Simulation summary

With a fit to the RPA's screening (on r²SCAN's bands), we obtain for Mg3ZnTe4 [I-42m] a screening wavenumber of 1.11 Å⁻¹.
Calculations on zinc-blende GeSi [F-43m] with DFT-HSE06 yield a lattice contribution to the a-axis thermal conductivity at room temperature (HSE06 + BTE) of 136.17 W/mK, a BTE-calculated LTC along the b axis at room temperature using HSE06 of 136.17 W/mK, a lattice thermal cond. κ_latt ∥ c (T = 300 K, HSE06, Boltzmann eq.) of 136.17 W/mK, a phonon mean free path at 50% cumulative lattice thermal conductivity at room temperature (BTE, HSE06) of 896.0 nm, a HSE06-BTE average κ_lat at room temperature with no isotope scattering of 204.05 W/mK and a 4ph share of the total scattering rate of heat-carrying phonons at room temperature (HSE06 phonon BTE) of 11.1 %.
In the lab, MnO2 (I4/m) shows a thermal conductivity of 0.65 W/(m K) (α, 300 K, n-type, hydrothermally synthesized sample). Calculations on hollandite-type MnO2 with r²SCAN+U (remark: without scattering by spins) yield a lattice thermal conductivity along the a axis at room temperature from the Boltzmann transport equation with r2SCAN+U of 36.41 W/mK, a lattice contribution to the thermal conductivity along b at room temperature (Peierls–Boltzmann equation, r2SCAN with a Hubbard U correction) of 36.41 W/mK, a lattice thermal conductivity along the c axis at room temperature (BTE, r2SCAN+U) of 112.03 W/mK, a largest principal value of the r2SCAN+U BTE lattice thermal conductivity tensor at room temperature of 112.03 W/mK and an orientation-averaged κph at room temperature with all elements monoisotopic (Boltzmann transport, r2SCAN with a Hubbard U correction) of 61.70 W/mK.
Calculations on AgMgGaTe3 (silver magnesium gallium telluride) [Cc] with DFT-HSE06 yield a heat of formation of -0.60 eV per atom.
Calculations on Sr3ErRhO6 (strontium erbium rhodium oxide) [R-3c] with BSE on r²SCAN yield an O K-edge linear dichroism of 0.72 Mb and a BSE core-exciton binding energy of the first O K-edge peak of 2.2 eV.
Calculations on Sc3GaN2 [P63/mmc] with DFT-r2SCAN yield a calculated density of 4.52 g/cc, a signed distance to the hull of all other phases (positive above) of 39 meV/atom, an energy of cohesion of 5.73 eV per atom and a density of states at the Fermi level of 0.32 per eV per atom.
Calculations on Gd2B4O9 [P-1] with DFT-HSE06 yield a calculated Eg^dir of 7.27 eV.
With DFT-r2SCAN, we obtain for the V-Fe-Al compound VFe14Al [Cmmm] a net magnetic moment μ of 2.10 μB/atom.
With r²SCAN+DMFT at 600 K with J = 0.2 eV and a fixed double counting, we obtain for FeCoB2 (iron cobalt boride) [P21/m] (j: 0.2, double counting: fixed, bands: r2scan, kelvin: 600) a relative change in resistivity for a tenfold reduction in the assumed scattering rate of 72 %.
Calculations on Bi4SnTe7 (bismuth tin telluride) [P-3m1] with r²SCAN+rVV10 yield a maximum directional lattice thermal conductivity at room temperature from the Boltzmann transport equation with r2SCAN of 1.64 W/mK.
With DFT-r2SCAN, we obtain for the Pr-Ag-Al compound PrAgAl2 [R-3m] a modulus of elasticity in shear of 43 GPa and a Young's modulus of 110 GPa.
With r²SCAN+rVV10, we obtain for BaSe2S [P21] a bulk modulus of 39 GPa.
With r²SCAN+U, we obtain for triplite (Mn2PO4F) a net magnetic moment μ of 0.00 μB/atom.
With Meep, on r²SCAN, we obtain for Y6In2N (yttrium indium nitride) [Fm-3m] a wire-grid PER at 193 nm of 11.2 dB and a wire grid polarizer transmission (193 nm) of 26 %.
Calculations on wurtz-stannite HgCu2SiS4 (temperature: 300, mass of: Hg, mass: 112.4) with Boltzmann equation in r²SCAN, with Hg's mass set to 112.4 yield a directionally averaged κL at room temperature from the r2SCAN phonon BTE with one element's mass altered of 1.85 W/mK, a phonon thermal conductivity κph in the highest-κ direction at room temperature, from the Boltzmann equation with r2SCAN and a modified mass for one element of 2.07 W/mK, a κ_lat along the lowest-conductivity axis (T = 300 K, BTE, r²SCAN, mass of one atomic species changed) of 1.63 W/mK, a lattice thermal conductivity anisotropy κ_max/κ_min at room temperature with one element's mass changed (BTE, r2SCAN) of 1.27, an isotopically pure average lattice thermal conductivity at room temperature (r2SCAN, BTE, one element's mass changed) of 1.85 W/mK and a r²SCAN BTE mode-averaged phonon linewidth normalized by frequency at room temperature with mass substitution on one element of 4.18 %.
With DFT-r2SCAN, we obtain for TiRu6P4 (titanium ruthenium phosphide) [P-6m2] a cell volume per atom of 13.4 Å^3/atom.
With DD-r²SCANH with spin-orbit coupling, we obtain for In2GeS4 [C2/m] a smallest vertical gap relative to the band gap Eg, both from DD-r2SCANH of 0.58 eV.
Calculations on Ni4Sb3Te5 [R3] with DFT-r2SCAN yield a plasma energy ħω_p (r2SCAN) of 3.50 eV, an electrical resistivity of a square nanowire 8 nm wide at room temperature (r2SCAN) of 49.6 uOhm cm, a r2SCAN electron-phonon resistivity at 77 K in the Ziman approximation of 5.97 uOhm cm, a τ_Drude (300 K, r2SCAN) of 12.1 fs, a temperature coefficient of the phonon-limited resistivity at room temperature in r2SCAN of 0.352 % per K and a resistivity anisotropy ρ_max/ρ_min (r2SCAN) of 1.12.
With HSE06+D3, we obtain for Bi4MgTe7 (bismuth magnesium telluride) [P-3m1] a calculated Eg^dir of 0.77 eV, a calculated density of 7.80 g/cc and a signed distance to the hull of all other phases (positive above) of 4 meV/atom.
With DFT-r2SCAN, we obtain for Lu2ZrO5 (lutetium zirconium oxide) [C2/c] an ε∞ (r2SCAN) of 4.06.
Calculations on TiP2 (titanium phosphide) [Pnma] with DFT-r2SCAN yield a cell volume per atom of 14.2 Å^3/atom.
With r²SCAN+rVV10, we obtain for Bi2Te4O11 [P21/c] a maximum acousto-optical figure of merit n⁶p²/(ρv³) for longitudinal sound waves of 28.40 10⁻¹⁵ s³/kg, a highest value of the Brillouin figure n⁷p²/(ρv) of 690.6 10⁻⁹ m² s/kg, a pressure coefficient of the mean refractive index of 21.27 10⁻³ per GPa and a maximum stress-optic coefficient of 12.56 per TPa.
Calculations on ilmenite NaSbO3 with r²SCAN with the gap of HSE06, with independent particles yield a film k at 365 nm of 0.00 and a film refractive index at 365 nm of 1.81.
With DFT-r2SCAN, we obtain for MgMnTiS4 (magnesium manganese titanium sulfide) [Imma] a modulus of elasticity in shear of 24 GPa and a Young's modulus of 66 GPa.